r2SCAN+rVV10 predicts that Pa-3 PtAs2(110) on Pmc21 ScAlN2(010) [wurtzite (10-10)] has a work of separation per unit area of 1.72 J/m2, a shortest film–substrate distance of 1.84 Å and an interfacial dipole energy of 2.78 eV.
r2SCAN+rVV10 predicts that R-3c Ga2O3(0001) on P4mm PbTiO3(100) has a work of separation per unit area of 1.52 J/m2, a shortest film–substrate distance of 1.89 Å and an interfacial dipole energy of 0.67 eV.
r2SCAN+rVV10 gives the Ta(110)–TiO₂(001) (anatase structure) interface (remark: this method failed a lab check: a work of adhesion's change between two substrates) an interface separation energy of 2.81 J/m2, a metal–substrate work of adhesion W_a (not exceeding 2σ_metal) of 2.81 J/m2 and a contact angle (CA) of 91 degrees.
r2SCAN+rVV10 gives hexagonal Cd(101̄1) on hexagonal Pd₂Ge(101̄1) a work of separation per unit area of 2.27 J/m2, a shortest film–substrate distance of 2.65 Å and a contact potential difference Φ(Cd) − Φ(Pd₂Ge) of -0.37 eV.
r2SCAN+rVV10 predicts that Aea2 Si2CN4(100) on P-3m1 BaMg2Bi2(0001) has a work of separation per unit area of 1.03 J/m2, a shortest film–substrate distance of 1.99 Å and an interfacial dipole energy of 1.19 eV.
r2SCAN+rVV10 gives the Na(110)–HfN(110) (rock salt type) interface an interface separation energy of 1.57 J/m2, a metal–substrate work of adhesion W_a (not exceeding 2σ_metal) of 0.53 J/m2, a contact angle (CA) of 0 degrees and an interfacial separation of 2.10 Å.
r2SCAN+rVV10 predicts that tetragonal Cu₂CdSnTe₄(101) on monoclinic V₂O₅(001) has a work of separation per unit area of 0.60 J/m2, a shortest film–substrate distance of 2.10 Å and an interfacial dipole energy of -2.17 eV.
r2SCAN+rVV10 predicts that tetragonal BaTiO₃(110) on cubic Rb₂Se(110) has a work of separation per unit area of 0.79 J/m2, a shortest film–substrate distance of 2.77 Å and an interfacial dipole energy of 1.05 eV.
r2SCAN+rVV10 predicts that R-3c TeO3(12-32) on P-1 Fe3Al2Si3(001) has a work of separation per unit area of 5.02 J/m2, a shortest film–substrate distance of 1.64 Å and an interfacial dipole energy of 1.03 eV.
r2SCAN+rVV10 gives bilayer TaPd2Te2 (remark: this method failed a lab check: work of separation) a separation energy per unit area of 0.369 J/m2.
r2SCAN+rVV10 gives Fm-3m TiC(100) on Cmc21 MoP2(010) a work of separation per unit area of 1.67 J/m2, a shortest film–substrate distance of 1.77 Å and a contact potential difference Φ(TiC) − Φ(MoP₂) of -0.35 eV.
r2SCAN+rVV10 predicts that I4/mmm HfH2(101) on Pm-3m Sc3InN(100) has a work of separation per unit area of 2.15 J/m2, a shortest film–substrate distance of 2.01 Å and a contact potential difference Φ(HfH₂) − Φ(Sc₃InN) of 0.30 eV.